HSE06+D3 gives rhombohedral YScO3 (space group R-3, #148) an atomic volume of 12.7 Å3/atom.

HSE06+D3 gives hexagonal WSeS (space group P63mc, #186) an atomic volume of 17.8 Å3/atom.

r²SCAN gives orthorhombic NaSiB3 (space group Pnma, #62) an atomic volume of 11.9 Å3/atom.

r²SCAN predicts that tetragonal Ta2NbB3O12 (space group I41/amd, #141) has an atomic volume of 8.8 Å3/atom.

r2SCAN+rVV10 gives Cs2TlAs4P3 (space group Cc) an atomic volume of 32.7 Å3/atom.

r²SCAN gives monoclinic CeHf7O16 (space group C2, #5) an atomic volume of 12.5 Å3/atom.

r2SCAN+rVV10 predicts that HgCdTe2 (space group Cmmm) has an atomic volume of 36.6 Å3/atom.

r²SCAN predicts that rhombohedral Ca2Y2OsIr7 (space group R3m, #160) has an atomic volume of 17.8 Å3/atom.

r²SCAN gives RbKBi2O6 (space group P4/mmm) an atomic volume of 15.0 Å3/atom.

r²SCAN predicts that orthorhombic MnFeCoNiB4 (space group Pmm2, #25) has an atomic volume of 8.0 Å3/atom.

r2SCAN+rVV10 predicts that monoclinic AgTe7 (space group C2, #5) has an atomic volume of 32.5 Å3/atom.

r2SCAN+rVV10 gives Sc3GeTe2 (space group Immm) an atomic volume of 23.8 Å3/atom.

GGA-PBEsol gives cubic TiMo2Ge (space group Fm-3m, #225) an atomic volume of 14.9 Å3/atom.

r²SCAN predicts that rhombohedral Cd2TiNbO6 (space group R-3, #148) has an atomic volume of 14.8 Å3/atom.

r²SCAN predicts that monoclinic TaVMoSi6 (space group P2, #3) has an atomic volume of 13.5 Å3/atom.

r2SCAN+rVV10 predicts that chalcopyrite ZnSiAs2 (space group I-42d, #122) has an atomic volume of 21.2 Å3/atom.

r2SCAN+rVV10 gives orthorhombic WPt (space group Pmma, #51) an atomic volume of 15.1 Å3/atom.

r²SCAN predicts that hexagonal LiMo2N3 (space group P63/mcm, #193) has an atomic volume of 9.4 Å3/atom.

r2SCAN+U predicts that K3CoO4 (space group Fmm2) has an atomic volume of 17.3 Å3/atom.

r²SCAN predicts that monoclinic TiGeF6 (space group Cc, #9) has an atomic volume of 14.6 Å3/atom.

r²SCAN gives orthorhombic MnCoSi3 (space group Pbcn, #60) an atomic volume of 11.9 Å3/atom.

r2SCAN+rVV10 predicts that monoclinic Be2SiS4 (space group P21, #4) has an atomic volume of 17.0 Å3/atom.

r2SCAN+rVV10 gives orthorhombic BeCN2 (space group Amm2, #38) an atomic volume of 9.1 Å3/atom.

r²SCAN predicts that rhombohedral Co6Ni9Ga (space group R-3m, #166) has an atomic volume of 10.8 Å3/atom.

r2SCAN+rVV10 gives orthorhombic BaAg2P4 (space group Fddd, #70) an atomic volume of 21.6 Å3/atom.

r²SCAN predicts that monoclinic LuRuSi3 (space group P2/m, #10) has an atomic volume of 16.9 Å3/atom.

r2SCAN+rVV10 gives monoclinic Li2BaNb4O8 (space group P21/m, #11) an atomic volume of 11.6 Å3/atom.

r²SCAN gives tetragonal InNb4O6 (space group P4/mmm, #123) an atomic volume of 13.1 Å3/atom.

r2SCAN+rVV10 gives monoclinic Cu2ZrTe3 (space group C2/m, #12) an atomic volume of 24.8 Å3/atom.

r²SCAN predicts that Ac2Ge2O7 (space group P212121) has an atomic volume of 16.2 Å3/atom.

r2SCAN+rVV10 predicts that orthorhombic Nb2MoO8 (space group Cmm2, #35) has an atomic volume of 11.9 Å3/atom.

r²SCAN predicts that Ta10Ga5GeC2 (space group P1) has an atomic volume of 15.5 Å3/atom.